Crystal  Space group  System  Theory  Remark  Result
ordered SbGaSe₂Te₀.₅S₀.₅  #6  -  PBE+D3(BJ)  -  ρ 5.914 g/cc; ⟨d_NN⟩ 2.621 Å; lattice parameter a 6.771 Å; b 3.834 Å; length of lattice vector c 9.558 Å; ∠(a, c) of the conventional cell 103.7 °
ordered Ga₀.₂₅Al₀.₇₅N  #6  -  GGA-PBE  -  average distance from Al to its 4 nearest neighbors 1.910 Å
(11-20)-oriented ordered ZnSe₀.₅Te₀.₅ surface  #156  4.1 Å film  LDA  -  CBM depth below vacuum 3.25 eV
Mo2TeS3  Cm  sheet, 1 layer  LDA  doubtful: it includes the strain energy of another functional's geometry  enthalpy of formation -0.80 eV per atom
(110)-oriented Cu₅Ni surface  #12  9.8 Å film  MEAM (force field)  -  surface formation energy 1.47 J m⁻²
α-calcium dihydride  -  neutral Ca vacancy (V(Ca)), 24-atom cell  r²SCAN  -  average outward displacement of the defect's nearest neighbors 0.422 Å; maximum host-atom displacement Δr_max 2.780 Å
(001)-oriented Fe₂Cr surface  #69  5.9 Å film  GGA-PBEsol  not the ground state  E_vac − E_F 4.82 eV
(100)-oriented SnSi₂CGe₂ surface  #44  5.8 Å film  GGA-PBEsol  -  calculated band gap 0.00 eV
ordered In₀.₅Ga₀.₅N  #26  neutral Ga vacancy (V(Ga)), 32-atom cell  GGA-PBE  -  average outward displacement of the defect's nearest neighbors 0.273 Å; maximum host-atom displacement Δr_max 0.319 Å
RuCuAl4  I422  neutral H interstitial, 24-atom cell  r²SCAN  doubtful: the cells may differ in a second way, such as a distortion that only some of them made, so their differences needn't come from the stated change  maximum host-atom displacement Δr_max 0.278 Å
VCoSi  F-43m  -  GGA-PBE  -  enthalpy of formation -0.56 eV per atom
Mn3Ge  P63/mmc  (0001) surface, 6.3 Å film  GGA-PBE  -  DOS near E_F (about ±0.2 eV) 1.119 states/eV per atom; spin polarization near the Fermi level 3.57 %; maximum atom-resolved spin moment 2.337 μ_B